Simulation summary

single Na atom adsorbed on Cu(100) / transition-state theory on PBEsol with r²SCAN+rVV10's prefactor (remark: the same calculation in r2SCAN+rVV10 missed its lab check on barriers; only a scale, as the barrier is under 3 kT) / single-path hopping rate in the most favorable direction at 100 °C 1.4e+11 s⁻¹ / single-path hopping rate in the most favorable direction at 250 °C 3e+11 s⁻¹ / single-path hopping rate in the most favorable direction at 400 °C 4.5e+11 s⁻¹
a single Mo adatom on two layers of pseudomorphic Re on Ru(0001) / transition-state theory on RPBE with r²SCAN+rVV10's prefactor (remark: not checked against measurements; the added element's arrangement is assumed) / single-path hopping rate in the most favorable direction at 25 °C 3.8e+06 s⁻¹ / single-path hopping rate in the most favorable direction at 100 °C 5.6e+07 s⁻¹ / single-path hopping rate in the most favorable direction at 250 °C 1.2e+09 s⁻¹ / single-path hopping rate in the most favorable direction at 400 °C 6.6e+09 s⁻¹
single Pt adatom supported on a MoS2 monolayer sheet / transition-state theory on HSE06//r²SCAN+rVV10 with r²SCAN+rVV10's prefactor (remark: the same calculation in r2SCAN+rVV10 missed its lab check on barriers) / single-path hopping rate in the most favorable direction at 25 °C 77 s⁻¹ / single-path hopping rate in the most favorable direction at 100 °C 11000 s⁻¹ / single-path hopping rate in the most favorable direction at 250 °C 3e+06 s⁻¹ / single-path hopping rate in the most favorable direction at 400 °C 6.9e+07 s⁻¹
single Cu adatom on Ga-substituted W(110) (Ga in 1/4 of the top layer) / transition-state theory on r²SCAN+rVV10 (remark: not checked against measurements; the added element's arrangement is assumed) / single-path hopping rate in the most favorable direction at 25 °C 2000 s⁻¹ / single-path hopping rate in the most favorable direction at 100 °C 120000 s⁻¹ / single-path hopping rate in the most favorable direction at 250 °C 1.3e+07 s⁻¹ / single-path hopping rate in the most favorable direction at 400 °C 1.8e+08 s⁻¹
single W adatom on Co-substituted Mo(110) (Co in 1/4 of the top layer) / transition-state theory on PBEsol (remark: not checked against measurements; the added element's arrangement is assumed) / single-path hopping rate in the most favorable direction at 25 °C 2.6e-13 s⁻¹ / single-path hopping rate in the most favorable direction at 100 °C 2.7e-08 s⁻¹ / single-path hopping rate in the most favorable direction at 250 °C 0.014 s⁻¹ / single-path hopping rate in the most favorable direction at 400 °C 21 s⁻¹
single Ru adatom on one layer of pseudomorphic Ti on Ta(110) / transition-state theory on PBEsol (remark: not checked against measurements; the program warned about an electronic state; the added element's arrangement is assumed) / single-path hopping rate in the most favorable direction at 25 °C 3.6e+06 s⁻¹ / single-path hopping rate in the most favorable direction at 100 °C 4.9e+07 s⁻¹ / single-path hopping rate in the most favorable direction at 250 °C 9.3e+08 s⁻¹ / single-path hopping rate in the most favorable direction at 400 °C 4.8e+09 s⁻¹
isolated Co adatom on clean β-Mo2N(001) / transition-state theory on RPBE with rev-vdW-DF2's prefactor (remark: the same calculation in r2SCAN+rVV10 missed its lab check on barriers) / single-path hopping rate in the most favorable direction at 25 °C 0.12 s⁻¹ / single-path hopping rate in the most favorable direction at 100 °C 58 s⁻¹ / single-path hopping rate in the most favorable direction at 250 °C 69000 s⁻¹ / single-path hopping rate in the most favorable direction at 400 °C 3.5e+06 s⁻¹
single Ru atom adsorbed on Ir(111) / transition-state theory on PBEsol with r²SCAN+rVV10's prefactor (remark: the same calculation in r2SCAN+rVV10 missed its lab check on barriers; functionals disagree on its spin) / single-path hopping rate in the most favorable direction at 25 °C 2.3e+06 s⁻¹ / single-path hopping rate in the most favorable direction at 100 °C 3.7e+07 s⁻¹ / single-path hopping rate in the most favorable direction at 250 °C 8.8e+08 s⁻¹ / single-path hopping rate in the most favorable direction at 400 °C 5e+09 s⁻¹
single Ru atom adsorbed on Co(10-10) / transition-state theory on RPBE (remark: the same calculation in r2SCAN+rVV10 missed its lab check on barriers) / single-path hopping rate in the most favorable direction at 25 °C 1.1e+11 s⁻¹
single Si adatom on bare C54-TiSi2(001) / transition-state theory on RPBE with r²SCAN+rVV10's prefactor (remark: the same calculation in r2SCAN+rVV10 missed its lab check on barriers; the thin slab distorts; the surface is metastable, as it has a lower form) / single-path hopping rate in the most favorable direction at 25 °C 0.00026 s⁻¹ / single-path hopping rate in the most favorable direction at 100 °C 0.49 s⁻¹ / single-path hopping rate in the most favorable direction at 250 °C 2700 s⁻¹ / single-path hopping rate in the most favorable direction at 400 °C 320000 s⁻¹
a single Ti adatom on Al(111) / transition-state theory on RPBE with r²SCAN+rVV10's prefactor (remark: the same calculation in r2SCAN+rVV10 missed its lab check on barriers) / single-path hopping rate in the most favorable direction at 25 °C 8.6e+09 s⁻¹ / single-path hopping rate in the most favorable direction at 100 °C 2.8e+10 s⁻¹ / single-path hopping rate in the most favorable direction at 250 °C 1.1e+11 s⁻¹
isolated Mn adatom on clean Ta-terminated θ-TaN(0001) / transition-state theory on r²SCAN+rVV10 with rev-vdW-DF2's prefactor (remark: this method missed its lab check on barriers; the program warned about an electronic state; the slab's magnetism may be an artefact) / single-path hopping rate in the most favorable direction at 25 °C 4.8e+09 s⁻¹ / single-path hopping rate in the most favorable direction at 100 °C 1.3e+10 s⁻¹